Computed values

ωB97X-D3(BJ) run on gaseous S2, name: disulfur finished: net charge on each S atom from Hirshfeld population analysis = 0.00 e, per-atom S Hirshfeld spin population = 1